{"formula": "ZrRhGa", "sg": "P-6m2", "xc": "vdW-DF-cx", "formation energy [eV per atom]": -0.76}
{"formula": "LiCu2F6", "sg": "P321", "xc": "PBEsol+D3(BJ)", "remark": "doubtful: it includes the strain energy of another functional's geometry", "formation energy [eV per atom]": -1.66}
{"formula": "Ti2TaAl", "sg": "P4/mmm", "xc": "LDA", "formation energy [eV per atom]": -0.23}
{"formula": "LaLi3Al2", "sg": "P6/mmm", "xc": "vdW-DF-cx", "formation energy [eV per atom]": -0.09}
{"formula": "Ni3Fe2Co2", "sg": "Imm2", "xc": "r2SCAN", "remark": "doubtful: it includes the strain energy of another functional's geometry", "formation energy [eV per atom]": -0.04}
{"formula": "Er2TeS", "sg": "R-3m", "xc": "PBEsol", "remark": "doubtful", "formation energy [eV per atom]": -1.92}
{"formula": "ZrSn2S3Se3", "sg": "Cm", "xc": "r2SCAN+D3(BJ)", "formation energy [eV per atom]": -0.85}
{"formula": "CaYSe2", "sg": "Imma", "xc": "r2SCAN", "formation energy [eV per atom]": -2.16}
{"formula": "MnNi2P", "sg": "P4/mmm", "xc": "r2SCAN", "formation energy [eV per atom]": -0.34}
{"formula": "Cd2Mg6S5Te3", "sg": "P3m1", "xc": "PET-MAD-S 1.6 (machine-learned potential)", "formation energy [eV per atom]": -1.22}
{"formula": "V2GaSi", "sg": "P63/mmc", "xc": "HSE06", "formation energy [eV per atom]": -0.07}
{"formula": "Cu2MgSnSTe3", "sg": "Cm", "xc": "MACE-MPA-0 (machine-learned potential)", "formation energy [eV per atom]": -0.39}
{"formula": "AgSbTe", "sg": "Pnma", "xc": "r2SCAN", "formation energy [eV per atom]": -0.06}
{"formula": "Mg2Zn2STe3", "sg": "R3m", "xc": "PET-OMat-S (machine-learned potential)", "formation energy [eV per atom]": -0.69}
{"formula": "TiTaSTe3", "sg": "P3m1", "xc": "HSE06", "remark": "doubtful: it includes the strain energy of another functional's geometry", "formation energy [eV per atom]": -0.75}
{"formula": "PbAg2C2O6", "sg": "P-3", "xc": "r2SCAN+rVV10", "formation energy [eV per atom]": -1.10}
{"formula": "CsRb2RhO4", "sg": "I-4m2", "xc": "LAK", "remark": "doubtful: it includes the strain energy of another functional's geometry", "formation energy [eV per atom]": -1.30}
{"formula": "TaRu4Al3", "sg": "Cmmm", "xc": "PET-MAD-S 1.6 (machine-learned potential)", "formation energy [eV per atom]": -0.76}
{"formula": "cadmium silicon phosphide", "sg": "I-42d", "measured": "formation enthalpy -108.8 kJ/mol", "xc": "r2SCAN", "formation energy [eV per atom]": -0.28}
{"formula": "Ta2Pt2AlIn", "sg": "P-4m2", "xc": "r2SCAN", "formation energy [eV per atom]": -0.64}
{"formula": "In3Al2Sb2As3", "sg": "Imm2", "xc": "r2SCAN", "formation energy [eV per atom]": -0.36}
{"formula": "CrRhAu", "sg": "P4/nmm", "xc": "rMS-RPBEl", "remark": "not the ground state; doubtful: it includes the strain energy of another functional's geometry", "formation energy [eV per atom]": 0.13}
{"formula": "Fe8GaGe2", "sg": "Immm", "xc": "PBEsol", "remark": "doubtful: it relaxed to a cell whose proportions differ from the given one's by over 8%", "formation energy [eV per atom]": -0.04}
{"formula": "Al2MoC2", "sg": "P-6m2", "xc": "PET-OMAD-S (machine-learned potential)", "formation energy [eV per atom]": 0.18}
{"formula": "Zr4Al", "sg": "I4/mmm", "xc": "vdW-DF2", "remark": "doubtful: it includes the strain energy of another functional's geometry", "formation energy [eV per atom]": -0.13}
{"formula": "NiAg2CuSn4", "sg": "C2/m", "xc": "SevenNet-l3i5 (machine-learned potential)", "formation energy [eV per atom]": -0.06}
{"formula": "Mg2PbHg4S7", "sg": "R3m", "xc": "HSE06", "formation energy [eV per atom]": -0.59}
{"formula": "Hg3Zn2Se2Te3", "sg": "Imm2", "xc": "PBEsol", "formation energy [eV per atom]": -0.29}
{"formula": "Pt2CuZn", "sg": "Cmmm", "xc": "HSE06", "remark": "doubtful: it includes the strain energy of another functional's geometry", "formation energy [eV per atom]": -0.47}
{"formula": "lutetium dicarbide", "sg": "C2/m", "measured": "LuC2 (I4/mmm): formation enthalpy -117 kJ/mol (298 K)", "xc": "HSE06", "formation energy [eV per atom]": -0.30}
{"formula": "IrCo2PtSi4", "sg": "Pmmm", "xc": "r2SCAN", "formation energy [eV per atom]": -0.21}
{"formula": "Pb2Cd4Se3Te3", "sg": "Cm", "xc": "PET-OMat-S (machine-learned potential)", "formation energy [eV per atom]": -0.41}